Computed values

Ca4Au2AsP in P2/m was studied in r²SCAN+D3(BJ)-ATM, where its formation energy equals -1.05 eV/atom. K2NiF4-type Rb2ZnF4 was studied in PET-MAD-S 1.6 (machine-learned potential), where its lowest optical phonon at the zone centre (negative if imaginary) equals 80.09 cm⁻¹. Cs2NaLuI6 in Fm-3m was studied in LAK (remark: doubtful: it includes the strain energy of another functional's geometry), where its formation energy equals -1.79 eV/atom. Within DFT-HSE06, AgCu8 in I4/mmm (biaxially strained by +1.6% in the (001) plane) (remark: doubtful: the k-mesh, or the interpolation on it, may be too coarse) is found to have a density of states within about 0.2 eV of the Fermi level of 0.237 states/eV per atom.